At the r²SCAN+rVV10 level, NaAg2OsBr8 in P2/m, No. 10 shows an electronic density of states N(EF) with SO coupling of 0.36 per eV per atom.